{"compound": "Hg₃Zn₂SeTe₄", "space_group": "Imm2", "system": "neutral zinc monovacancy (next to 4 Te), 30-atom supercell, referenced to the pure elements", "method": "HSE06 hybrid DFT", "remark": "doubtful: it includes the strain energy of another functional's geometry", "defect formation energy [eV]": 2.95}
{"compound": "Pt₄Pd₅Ge₄ (platinum palladium germanide)", "space_group": "P-1", "system": "neutral platinum monovacancy, 26-atom supercell, referenced to the pure elements", "method": "vdW-DF3-opt1", "remark": "doubtful: it includes the strain energy of another functional's geometry", "defect formation energy [eV]": 0.81}
{"compound": "Al8PAs7", "space_group": "R3", "system": "neutral Al vacancy (site 2 of 4), 64-atom cell, from the pure elements", "method": "r²SCAN+D3(BJ)", "remark": "doubtful: it includes the strain energy of another functional's geometry", "defect formation energy [eV]": 3.48}
{"compound": "MoSi₂C₃", "space_group": "P6₃mc", "system": "neutral antisite carbon on the silicon sublattice (site 1 of 2), 48-atom supercell, referenced to the pure elements", "method": "HSE06 hybrid DFT", "remark": "doubtful: it includes the strain energy of another functional's geometry", "defect formation energy [eV]": 4.18}